{"formula": "wurtzite GaN alloyed with Lu at 33.3% of the cation sites", "case": "zero stress, one Ga32Lu16N48 special quasirandom structure (SQS)", "xc": "DFT-HSE06", "remark": "not checked against measurements", "lattice constant a [Å]": 3.372, "lattice constant c [Å]": 5.279}
{"formula": "HfRh3", "sg": "Pm-3m", "xc": "DFT-r2SCAN", "lattice constant a [Å]": 3.9162, "experimental value": "a = 3.916 Å (Cu3Au type)"}
{"formula": "polar orthorhombic (Pca21) Hf0.5Zr0.5O2 with Lu on 6.25% of the cation sites and compensating vacancies on 1.56% of the O sites", "case": "(111)-oriented film at -2% biaxial strain, single Hf15Zr15Lu2O63 special quasirandom structure", "xc": "r²SCAN+rVV10", "remark": "not checked against measurements", "lattice constant a [Å]": 5.204, "lattice constant b [Å]": 5.016, "lattice constant c [Å]": 5.064}
{"formula": "cubic rocksalt (B1) Al0.75Sc0.25N with 2.08% gadolinium substitution on the cation sublattice", "case": "zero stress, one Al35Sc12GdN48 special quasirandom structure (SQS)", "xc": "DFT-r2SCAN", "remark": "not checked against measurements", "lattice constant a [Å]": 4.203}
{"formula": "polar orthorhombic HfO2 with Ce substituting for 25% of the cations", "case": "zero stress, one Hf24Ce8O64 special quasirandom structure (SQS)", "xc": "DFT-PBEsol", "lattice constant a [Å]": 5.294, "lattice constant b [Å]": 5.134, "lattice constant c [Å]": 5.158}
{"formula": "layered hexagonal (held flat) AlN with Sc on 33.3% of the cation sites", "case": "clamped to the wurtzite phase's (0001) plane at +2% biaxial strain, one quasi-random Al32Sc16N48 cell", "xc": "DFT-r2SCAN", "remark": "not checked against measurements", "lattice constant a [Å]": 3.329, "lattice constant c [Å]": 4.410}
{"formula": "rocksalt lanthanum monoselenide", "sg": "Fm-3m", "xc": "DFT-PBEsol", "remark": "without dispersion, so weakly bound layers or chains may lie too far apart", "lattice constant a [Å]": 6.021, "experimental value": "a = 6.066 Å (NaCl type)"}
{"formula": "CaHfO3 crystallized in a perovskite lattice", "case": "(111)-oriented film under 0% biaxial strain, space group P21/c, pseudocubic setting with a ≤ b ≤ c", "xc": "DFT-PBEsol", "remark": "not checked against measurements", "lattice constant a [Å]": 3.956, "lattice constant b [Å]": 3.998, "lattice constant c [Å]": 3.998, "volume per formula unit [Å³]": 63.21, "mean bond angle at the anions that join octahedra [degrees]": 146.1, "largest deviation of a cell angle from 90° [degrees]": 0.7}